DFT results

compound & space group & case & functional & remark & result \\
\hline
VCo3Ga2 & P4/mmm & - & HSE06 & - & formation energy 0.03 eV per atom \\
La2PdIrIn4 & Amm2 & - & PBEsol & - & lowest zone-center optical phonon frequency (negative if imaginary) 63.61 cm^-1 \\
InIBr2 & Cm & - & r2SCAN+D3(BJ) & - & formation energy -1.11 eV per atom \\
TiTaMnNi & F-43m & - & HSE06 & doubtful: a missing or small moment may come from starting with too little spin, or none & lowest zone-center optical phonon frequency (negative if imaginary) 167.2 cm^-1 \\
BaCu2BP & I4mm & on the lattice of BaIr2BP & PBEsol & - & theoretical band-gap energy 0.00 eV \\
LaCuAl5 & P4/mmm & - & LDA & - & volume 18.5 Å³ per atom \\
Ta7Mo & Cmmm & -0.8% biaxial strain in the (010) plane & rev-vdW-DF2 & - & N(E) within ~0.2 eV of EF 1.187 states/eV per atom \\
MnPb2 & I4/mcm & - & r2SCAN & without LO-TO splitting & highest optical phonon frequency at Γ 159 cm^-1 \\
potassium hexafluorotantalate (KTaF6) & Fm-3m & - & PBEsol & - & relative permittivity εr (electronic contribution, averaged over directions) 1.742; long-wavelength refractive index n∞ averaged over polarisation directions 1.320; double refraction (ne − no) 0.000 \\
InCu & P63/mmc & - & SCAN & - & volume 18.3 Å³ per atom \\
Ca2CuS3 & Immm & - & PBEsol & without LO-TO splitting & highest optical phonon frequency at Γ 386 cm^-1 \\
IrSi2 & Pnnm & - & r2SCAN & - & formation energy -0.41 eV per atom \\